DFT results

| compound | space group | system | theory | remark | result |
|---|---|---|---|---|---|
| (11-20)-oriented hexagonal Gd2O3 surface | P-3m1 | film thickness 3.7 Å | DFT (PBEsol) | - | IP 4.32 eV |
| orthorhombic BaSe2Mo2O11 | Cmc21 | neutral O-site vacancy (site 2 of 6), calculated in a cell of 32 atoms | DFT (PBEsol) | doubtful: the cell isn't fully relaxed | calculated widest band gap in the vicinity of the Fermi level 2.122 eV; calculated occupied-unoccupied gap 0.321 eV |
| Ta2Al intermetallic | - | (101)-oriented film, thickness ≈ 10 Å, B substituted for the outermost Al | DFT (PBEsol) | - | N(E) within ~0.2 eV of EF 0.689 states/eV per atom |
| tetragonal Sc3RhCo2 intermetallic | P4/mmm | - | N12 | doubtful | N(E) within ~0.2 eV of EF 0.549 states/eV per atom |
| orthorhombic Au3In4Sb2 (gold indium antimonide) | Immm | - | HSE06 hybrid DFT | - | calculated bandgap 0.00 eV |
| monoclinic Ti4TaMn intermetallic | C2/m | (010) slab, film thickness 8.9 Å | DFT (PBEsol) | - | electron work function 4.42 eV |
| La2IrRhP2O2 | P-4m2 | Mo substituting for Rh, 1 in 4 | r2SCAN+rVV10 | doubtful: it includes the strain energy of another functional's geometry | substitution energy E_sub -0.57 eV |
| (010)-oriented monoclinic ordered CdS0.25Se0.75 surface | C2/m | film thickness 5.9 Å | r2SCAN meta-GGA | - | electron work function 5.02 eV |
| rhombohedral Sc2InS (scandium indium sulfide) | R-3m | (11-20) slab, film thickness 5.3 Å | HISS | - | N(E) within ~0.2 eV of EF 0.528 states/eV per atom |
| monoclinic ordered Sn0.5Ge0.4Si0.1 | Cm | - | r2SCAN meta-GGA | - | N(E) within ~0.4 eV of EF 0.059 states/eV per atom |
| orthorhombic CaLaFe2O6 (calcium lanthanum iron oxide) | Pmn21 | - | r2SCAN meta-GGA | - | N(E) within ~0.4 eV of EF 0.218 states/eV per atom; spin polarisation of the electronic states near the Fermi level 2.72 %; maximum site-projected spin moment 3.655 Bohr magnetons |
| Pb2MgCdSn2Se6 | C2 | - | r2SCANh | - | calculated bandgap 0.81 eV |